Computed values

When KMn2O3 (Immm) is calculated with r2SCAN+U, the ρ is 4.18 g/cm³, the ΔE vs. competing phases is 56 meV per atom and the Fermi-level density of states is 0.20 per eV per atom.

When RaNiMn2O6 (C2/m) is calculated with r2SCAN meta-GGA, the ρ is 5.89 g/cm³, the ΔE vs. competing phases is 18 meV per atom and the cohesive energy per atom is 5.10 eV/atom.

When Ba3Mg4Cu2Ge6 (I4/mmm) is calculated with r2SCAN meta-GGA, the ρ is 5.14 g/cm³, the cohesive energy per atom is 3.42 eV/atom and the Fermi-level density of states is 0.262 per eV per atom.

We ran r2SCAN meta-GGA on H5P3O10 (P1) and found that its ρ is 2.31 g/cm³ and its cohesive energy per atom is 4.53 eV/atom.

We ran HSE06 hybrid DFT on monoclinic KHoW2O8 and found that its ρ is 7.38 g/cm³ and its ΔE vs. competing phases is -12 meV per atom.

We ran r2SCAN meta-GGA on cubic Laves phase YRh2 and found that its ρ is 9.28 g/cm³, its cohesive energy per atom is 5.77 eV/atom and its Fermi-level density of states is 0.48 per eV per atom.

We ran r2SCAN meta-GGA on Ba3MgTaNbO9 (P3m1) and found that its ρ is 6.89 g/cm³, its ΔE vs. competing phases is 0 meV per atom and its cohesive energy per atom is 6.45 eV/atom.

We ran r2SCAN+rVV10 on Rb3MoBr6 (R-3c) and found that its ρ is 3.89 g/cm³, its ΔE vs. competing phases is 13 meV per atom and its cohesive energy per atom is 3.26 eV/atom.